Simulation summary

When N_O-Al_Ge in α-quartz GeO₂ (charge +1, spin 1/2, about C1 symmetry, nucleus: Ge with 3 O at 1.72 to 1.77 Å and 1 N at 1.92 Å, 1.92 Å from the atom with the most spin) is calculated with DD-PBE0 on HSE06 geometries, the nuclear quadrupole coupling constant CQ of ⁷³Ge is 30.2 MHz and the Voronoi atomic spin population ρ is 0.004 electrons.